First-principles data

Within HSE06 on r2SCAN geometries, an O atom (bonded to 1 In and 2 Ga; 2.58 Å from the defect) at an O vacancy with one H 2.3 Å away (charge -1; as H on metal; the missing O was bonded to 1 In and 3 Ga; the metals nearest to the vacant site are Ga at 1.6 Å, Ga at 1.7 Å, Ga at 2.3 Å, In at 2.7 Å and Ga at 3.3 Å) in amorphous In-Ga oxide (In:Ga = 1:2) (remark: such values missed their lab check; a learned potential made the glass; metals trap two of the electrons, and in HSE06 such forms are almost never as stable as charge +1) is found to have a nuclear quadrupole coupling constant C_Q of ¹⁷O of 4.95 MHz.
An O atom (bonded to 1 In, 1 Ga and 1 Zn; 2.91 Å from the defect) at an O vacancy holding one H (charge -1; as H on metal; the missing O was bonded to 1 In and 3 Zn; nearest metals Zn at 1.7 Å, Zn at 1.9 Å, In at 2.0 Å, Zn at 2.1 Å and Zn at 3.3 Å) in a-In–Ga–Zn–O with cation ratio In:Ga:Zn = 3:1:2 was studied in HSE06 on r2SCAN geometries (remark: such values missed their lab check; a learned potential made the glass; it may ionize in a larger cell; metals trap two of the electrons, and in HSE06 such forms are almost never as stable as charge +1), where its nuclear quadrupole coupling constant C_Q of ¹⁷O equals 6.10 MHz.